First-principles data

Task: estimate the HSE result for C at the O position in ordered Hf$_{0.5}$Zr$_{0.5}$O$_2$ (No. 7) (O site, 1 Hf + 2 Zr neighbours at a mean 2.11 Å, net moment 1 μB at charge +1 and 0 μB at charge 0, metastable form at charge +1) (remark: one charge is never the lowest (negative U)).
Answer: (+1/0) level relative to the valence band maximum 3.01 eV and (+1/0) level's depth below the conduction band minimum 2.60 eV

Q: What does PBEsol on r2SCAN geometries give for an extra Rh atom in OSG (SiCOH) in which one quarter of the bridges are CH$_2$ (most stable site in each amorphous cell, cell-averaged) (remark: not checked against measurements; the glass is a bond-switching model)?
A: The (0/−1) level relative to the valence band maximum is 2.78 eV.